compound & case & theory & remark & result \\
\hline
a-SiO2 slab with a surface OH concentration of 4.1 per nm² & reaction O-H* + Si2H6 → O-SiH2(SiH3)* + H2 (first ligand exchange), in-plane supercell area of 1.45 nm² & r2SCAN+rVV10 & not checked against measurements; one patch of a glass that a learned potential made & adsorption energy E_ads of the reactant (negative = exothermic) -0.52 eV; reaction energy after byproduct desorption, relative to the separated reactants -0.97 eV; energy of reaction ΔE_r at the most favourable site studied (reactants and products both separated) -1.03 eV; energy of the adsorbed products relative to the separated reactants, prior to desorption -1.01 eV; energy required to desorb the gaseous product 0.04 eV \\
otherwise H-passivated Si(001)-2×1 surface with rebonded SB steps & reaction Si2H6(g) → SiH3* + SiH3* (dissociative adsorption) at the two atoms of the upper terrace's last dimer (bare Si and bare Si), A = 4.73 nm² per surface cell & r2SCAN+rVV10 & not checked against measurements & E_ads before reaction (negative = bound) -0.34 eV; reaction energy from separated reactants to product -2.53 eV \\